DFT (PBEsol) gives Rh3Al5 [P-6m2] a bulk modulus of 135 GPa. HSE06 hybrid DFT predicts that SnSH<sub>2</sub> [Cm] has a computed band gap of 2.54 eV.